First-principles data

Mo2SSe2Te (P3m1) by HSE06 → calculated widest gap near the Fermi level 0.844 eV, calculated gap between filled and empty levels 0.844 eV
In2S2Se, neutral sulfur vacancy in a sheet, 35-atom supercell by r2SCAN → calculated widest gap near the Fermi level 1.134 eV, calculated gap between filled and empty levels 0.000 eV
Hf2ZrSiC4 (P3m1), boron substitutional on silicon, 1/4 substitution by r²SCAN+D3(BJ)-ATM → calculated widest gap near the Fermi level 0.369 eV, calculated gap between filled and empty levels 0.369 eV
Pb5Sn2S5Se2 (Cm) by HISS+SOC → calculated widest gap near the Fermi level 0.220 eV, calculated gap between filled and empty levels 0.220 eV
ZrSnS2Se2 (Cc), neutral sulfur vacancy (3-fold site), 24-atom supercell by B3LYP → calculated widest gap near the Fermi level 0.868 eV, calculated gap between filled and empty levels 0.868 eV
hexagonal KLiSO4, neutral oxygen vacancy (2-fold site), 42-atom supercell by PBE0 → calculated widest gap near the Fermi level 6.720 eV, calculated gap between filled and empty levels 6.720 eV
AgNCO (P21/m), Ni substituting for Ag, 1 in 8 by r²SCAN+rVV10 (remark: doubtful) → calculated widest gap near the Fermi level 1.281 eV
ZrIBr2 (Amm2) by HSE06+D3(BJ) → calculated widest gap near the Fermi level 0.908 eV, calculated gap between filled and empty levels 0.738 eV